First-principles data

| formula | space group | system | functional | remark | result |
|---|---|---|---|---|---|
| low-density a-InGaZnO₄ model with ρ = 5.24 g·cm⁻³ | - | Ga atom (with a share of the trapped electrons; neighbours O at 1.93, 2.02 and 2.05 Å; nearest metal Zn at 2.47 Å; 1.67 Å from the defect) at an O vacancy holding one H (charge -1; as H on metal; the missing O was bonded to 2 Ga and 1 Zn; nearest metals Zn at 1.5 Å, Ga at 1.7 Å, Ga at 2.1 Å, In at 3.3 Å and In at 3.8 Å) | r2SCAN ΔSCF | not checked against measurements; a learned potential made the glass; metals trap two of the electrons, and in HSE06 such forms are almost never as stable as charge +1; without the cell's charged background, about 0.2 eV higher per unit of positive charge | core-level Ga 2p binding-energy shift (relative to its element's mean in the defect-free film) -0.48 eV |
| Ga₂O₃ in the amorphous phase | - | Ga atom (neighbours O at 1.87, 1.88, 1.93, 1.98 and 2.02 Å; nearest metal Ga at 2.82 Å; 2.64 Å from the defect) at interstitial H (charge +1; as a hydroxyl; nearest metals Ga at 2.5 Å, Ga at 2.6 Å, Ga at 2.9 Å, Ga at 3.0 Å and Ga at 3.3 Å) | LAK ΔSCF on r2SCAN geometries | not checked against measurements; a learned potential made the glass; without the cell's charged background, about 0.2 eV higher per unit of positive charge | core-level Ga 2p binding-energy shift (relative to its element's mean in the defect-free film) 0.42 eV |
| amorphous 2:3:1 indium-gallium-zinc oxide | - | random atom, defect-free | r2SCAN ΔSCF | not checked against measurements; a learned potential made the glass | core-level Ga 2p binding-energy shift (relative to its element's mean in the defect-free film, mean over 4 sites) 0.21 eV; core-level Ga 2p binding-energy shift (relative to its element's mean in the defect-free film, lowest of 4 sites) -0.15 eV; core-level Ga 2p binding-energy shift (relative to its element's mean in the defect-free film, highest of 4 sites) 0.50 eV; scatter (1σ) of the core-level Ga 2p binding-energy shift (over 4 sites) 0.27 eV; core-level In 3d binding-energy shift (relative to its element's mean in the defect-free film, mean over 4 sites) -0.27 eV; core-level In 3d binding-energy shift (relative to its element's mean in the defect-free film, lowest of 4 sites) -0.64 eV |
| amorphous 1:3:2 indium-gallium-zinc oxide | - | Ga atom (neighbours O at 1.86, 1.87, 1.91, 1.92 and 2.10 Å; nearest metal Ga at 2.80 Å; 2.49 Å from the defect) at interstitial H (charge +1; as a hydroxyl; nearest metals Ga at 2.5 Å, In at 2.6 Å, Zn at 2.7 Å, Ga at 2.9 Å and Ga at 3.3 Å) | LAK ΔSCF on r2SCAN geometries | not checked against measurements; a learned potential made the glass; without the cell's charged background, about 0.2 eV higher per unit of positive charge | core-level Ga 2p binding-energy shift (relative to its element's mean in the defect-free film) 0.01 eV |
| amorphous In-Ga-Zn oxide (In:Ga:Zn = 2:2:1) | - | Ga atom (neighbours O at 1.80, 1.90, 1.90, 1.97 and 2.00 Å; nearest metal Ga at 2.87 Å; 2.33 Å from the defect) at interstitial H (charge +1; as a hydroxyl; nearest metals Ga at 2.3 Å, Ga at 2.5 Å, Ga at 2.5 Å, In at 2.6 Å and Zn at 3.0 Å) | HSE06 ΔSCF on r2SCAN geometries | not checked against measurements; a learned potential made the glass; without the cell's charged background, about 0.2 eV higher per unit of positive charge | core-level Ga 2p binding-energy shift (relative to its element's mean in the defect-free film) 0.16 eV |
| rutile SnO₂ | P4₂/mnm, #136 | Ga–F complex (Ga_Sn–F_O), charge 0, atom: Ga with 5 O at 1.91 to 2.00 Å and 1 F at 2.29 Å, part of the defect | PBEsol ΔSCF on r2SCAN geometries | such values missed their lab check, which had only other elements | core-level Ga 2p binding-energy shift (relative to Ga on Sn's site at charge -1) 0.67 eV |
| gallium zinc oxide (amorphous, 2 Ga per 1 Zn) | - | Ga atom (with a share of the trapped electrons; neighbours O at 1.88, 1.89 and 1.92 Å; nearest metal Ga at 2.41 Å; 4.38 Å from the defect) at interstitial H (charge -1; as a hydroxyl; nearest metals Ga at 2.5 Å, Ga at 2.5 Å, Zn at 2.9 Å, Ga at 3.0 Å and Ga at 3.2 Å) | HSE06 ΔSCF on r2SCAN geometries | not checked against measurements; a learned potential made the glass; metals trap two of the electrons, and in HSE06 such forms are almost never as stable as charge +1; includes a lasting rearrangement of the glass; without the cell's charged background, about 0.2 eV higher per unit of positive charge | core-level Ga 2p binding-energy shift (relative to its element's mean in the defect-free film) -0.86 eV |
| coherent epitaxial film of Al₀.₂₅Ga₀.₇₅N on the (0001) surface of GaN | - | Ga atom (bonded to 1 H at 1.84 Å and 4 N at 1.98 to 2.04 Å; bonded to the added H; 4.2 Å into the Al0.25Ga0.75N from the interface at the Ga face (0001) of GaN) (the higher in binding energy of 2 such) at interstitial H (charge -1; 4.8 Å into the Al0.25Ga0.75N from the interface at the Ga face (0001) of GaN) in a stack | r2SCAN ΔSCF on HSE06 geometries | atoms' shifts narrowly missed their lab check; one small model of the interface; the alloy is an ordered stand-in; includes this model's interface dipole | core-level Ga 2p binding-energy shift (relative to the mean line inside the GaN without the defect) -0.58 eV |
| amorphous 4:2:3 indium-gallium-zinc oxide | - | Ga atom (neighbours O at 1.81, 1.83 and 1.85 Å; H at 1.64 Å; nearest metal Ga at 2.99 Å; 1.63 Å from the defect) at an O vacancy holding one H (charge +1; as H on metal; the missing O was bonded to 2 In and 1 Ga; nearest metals Ga at 1.6 Å, In at 2.1 Å, In at 2.9 Å, In at 3.1 Å and Ga at 3.2 Å) | LAK ΔSCF on r2SCAN geometries | not checked against measurements; a learned potential made the glass; without the cell's charged background, about 0.2 eV higher per unit of positive charge | core-level Ga 2p binding-energy shift (relative to its element's mean in the defect-free film) 0.18 eV |
| amorphous 5:1:6 indium-gallium-zinc oxide | - | Ga atom (neighbours O at 1.86, 1.86 and 1.87 Å; H at 1.59 Å; nearest metal In at 3.06 Å; 1.59 Å from the defect) at an O vacancy holding one H (charge -1; as H on metal; the missing O was bonded to 1 In, 1 Ga and 1 Zn; nearest metals Ga at 1.6 Å, In at 2.2 Å, Zn at 2.9 Å, In at 3.3 Å and In at 3.5 Å) | HSE06 ΔSCF on r2SCAN geometries | not checked against measurements; a learned potential made the glass; it may ionize in a larger cell; metals trap two of the electrons, and in HSE06 such forms are almost never as stable as charge +1; without the cell's charged background, about 0.2 eV higher per unit of positive charge | core-level Ga 2p binding-energy shift (relative to its element's mean in the defect-free film) 0.05 eV |
| gallium nitride (GaN) | - | vacancy–Zn complex (Vac_N–Zn_Ga), charge +2, atom: Ga with 3 N at 1.87 Å, 2.3 Å from the defect | r2SCAN ΔSCF | such values missed their lab check, which had only other elements | core-level Ga 2p binding-energy shift (relative to the perfect crystal) 1.64 eV; initial-state part of the Ga 2p shift (relative to the perfect crystal) 1.76 eV; final-state (screening) part of the Ga 2p shift (relative to the perfect crystal) -0.12 eV |
| gallium arsenide (GaAs) | - | vacancy–N complex (Vac_Ga–N_As), charge -3, atom: Ga with 1 N at 1.92 Å and 3 As at 2.51 to 2.53 Å, 1.9 Å from the defect | r2SCAN ΔSCF | such values missed their lab check, which had only other elements; one k-point can split like atoms by about 0.3 eV | core-level Ga 2p binding-energy shift (relative to the perfect crystal) -0.66 eV; initial-state part of the Ga 2p shift (relative to the perfect crystal) -0.82 eV; final-state (screening) part of the Ga 2p shift (relative to the perfect crystal) 0.16 eV |
| gallium zinc oxide (amorphous, 1 Ga per 1 Zn) | - | Ga atom (with a share of the trapped electrons; neighbours O at 1.89, 2.01 and 2.05 Å; nearest metal Zn at 2.41 Å; 2.92 Å from the defect) at interstitial H (charge -1; as a hydroxyl; nearest metals Ga at 2.4 Å, Zn at 2.4 Å, Ga at 2.7 Å, Ga at 2.8 Å and Ga at 2.8 Å) | LAK ΔSCF on r2SCAN geometries | not checked against measurements; a learned potential made the glass; metals trap two of the electrons, and in HSE06 such forms are almost never as stable as charge +1; includes a lasting rearrangement of the glass; without the cell's charged background, about 0.2 eV higher per unit of positive charge | core-level Ga 2p binding-energy shift (relative to its element's mean in the defect-free film) -0.72 eV |
| amorphous In-Ga oxide (In:Ga = 1:1) | - | Ga atom (neighbours O at 1.87, 1.87 and 1.89 Å; H at 1.56 Å; nearest metal Ga at 3.18 Å; 1.56 Å from the defect) at interstitial H (charge -1; as H on metal; nearest metals Ga at 1.6 Å, Ga at 2.5 Å, Ga at 2.5 Å, In at 2.9 Å and Ga at 3.2 Å) | LAK ΔSCF on r2SCAN geometries | not checked against measurements; a learned potential made the glass; usually not the lowest form at this charge; without the cell's charged background, about 0.2 eV higher per unit of positive charge | core-level Ga 2p binding-energy shift (relative to its element's mean in the defect-free film) -0.25 eV |
| amorphous In-Ga oxide (In:Ga = 1:2) | - | Ga atom (with a share of the trapped electrons; neighbours O at 1.86, 1.87 and 1.90 Å; nearest metal Ga at 2.42 Å; 2.09 Å from the defect) at an O vacancy (charge 0; the missing O was bonded to 4 Ga; nearest metals Ga at 1.8 Å, Ga at 2.1 Å, Ga at 2.3 Å, Ga at 2.3 Å and Ga at 3.2 Å) | LAK ΔSCF on r2SCAN geometries | not checked against measurements; a learned potential made the glass | core-level Ga 2p binding-energy shift (relative to its element's mean in the defect-free film) -0.54 eV |
| amorphous 1:2:1 indium-gallium-zinc oxide | - | Ga atom (neighbours O at 1.89, 1.90, 1.91, 1.96 and 2.03 Å; nearest metal Zn at 2.87 Å), defect-free, quenched sample 2 | LAK ΔSCF on r2SCAN geometries | not checked against measurements; a learned potential made the glass | core-level Ga 2p binding-energy shift (relative to its element's mean in the defect-free film) -0.05 eV |
| SiO₂/GaN stack with interfaces on the polar GaN faces | - | Ga atom (bonded to 3 N at 1.93 to 1.95 Å; 1.9 Å from the defect's centre; 5.9 Å into the GaN from the interface at the Ga face (0001) of GaN) at an N vacancy (charge +1; 5.9 Å into the GaN from the interface at the N face (000-1) of GaN) in a stack | HSE06 ΔSCF | atoms' shifts narrowly missed their lab check; one small model of the interface | core-level Ga 2p binding-energy shift (relative to the same atom without the defect) 0.63 eV |
| amorphous 1:3:6 indium-gallium-zinc oxide | - | Ga atom (neighbours O at 1.84, 1.84, 1.86 and 1.90 Å; nearest metal Ga at 3.05 Å), defect-free, quenched sample 3 | r2SCAN ΔSCF | not checked against measurements; a learned potential made the glass | core-level Ga 2p binding-energy shift (relative to its element's mean in the defect-free film) -0.15 eV |
| amorphous 1:1:2 indium-gallium-zinc oxide | - | Ga atom (with a share of the trapped electrons; neighbours O at 1.90, 1.93 and 2.06 Å; nearest metal Zn at 2.67 Å; 3.5 Å from the defect) at an O vacancy holding one H (charge -1; as H on metal; the missing O was bonded to 2 Ga and 1 Zn; nearest metals Ga at 1.6 Å, Zn at 2.0 Å, In at 3.0 Å, Zn at 3.2 Å and Zn at 3.4 Å) | HSE06 ΔSCF on r2SCAN geometries | not checked against measurements; a learned potential made the glass; it may ionize in a larger cell; metals trap two of the electrons, and in HSE06 such forms are almost never as stable as charge +1; includes a lasting rearrangement of the glass; without the cell's charged background, about 0.2 eV higher per unit of positive charge | core-level Ga 2p binding-energy shift (relative to its element's mean in the defect-free film) -1.22 eV |